First-principles data

compound  case  functional  remark  surface-normal component of the infrared intensity per cell [km/mol]
α-cristobalite SiO2(101) with 4.9 single silanols per nm²  band of the Si-O stretch of OH bonded to Si (one mode per cell) at the reacting site after the step O-HfCl3* + MeOH → O-HfCl2(OMe)* + HCl (earlier: HfCl4 binds at O-H and loses Cl as HCl), 1.6 nm² cell  PBEsol  not checked against measurements; the product may have lower forms  45